DFT results

Task: estimate the transition-state theory on r2SCAN+rVV10 result for trimethoxy(propyl)silane adsorbed on clean W(110) (1.13 nm² supercell, gas pressure 10 Pa) (remark: the adsorbed molecule has a nearly broken bond).
Answer: log10 of the fractional coverage of physisorbed or chemisorbed intact molecules in equilibrium with the gas at 250 °C, not counting reactions 0.0

Task: estimate the transition-state theory on rev-vdW-DF2//r2SCAN+rVV10 result for tetrakis(dimethylamido)hafnium adsorbed on a full inhibitor layer of butanethiol (bound by BuSH → C4H9S* + ½ H2; 5.7 per nm²), less one molecule per cell, on bare Ru(0001) (1.57 nm² cell, gas at 10 Pa) (remark: not checked against measurements; with estimated vibrations).
Answer: log10 of the fractional coverage of physisorbed or chemisorbed intact molecules in equilibrium with the gas at 250 °C, not counting reactions -10.3

Task: estimate the transition-state theory on rev-vdW-DF2//r2SCAN+rVV10 result for HfCl4 adsorbed on a full inhibitor layer of butanal (bound by butanal → C4H7O* + ½ H2; 5.9 per nm²), less one molecule per cell, on bare Mo(110) (1.54 nm² cell, gas at 10 Pa) (remark: not checked against measurements; the adsorbed precursor has a lower state, perhaps behind a barrier; with estimated vibrations).
Answer: log10 of the fractional coverage of physisorbed or chemisorbed intact molecules in equilibrium with the gas at 250 °C, not counting reactions -10.0

Q: What does transition-state theory on HSE06-D3(BJ)//r2SCAN+rVV10 give for RuO4 adsorbed on a full inhibitor layer of HCOOH (bound by HCOOH + OH* → CHO2* + H2O; 4.1 per nm²), less one molecule per cell, on a-SiO2 (4.1 OH/nm²) (1.45 nm² supercell, gas pressure 10 Pa) (remark: not checked against measurements; one patch of a glass that a learned potential made; the slab has a lower form; with estimated vibrations)?
A: The log10 of the fractional coverage of physisorbed or chemisorbed intact molecules in equilibrium with the gas at 250 °C, not counting reactions is -5.4.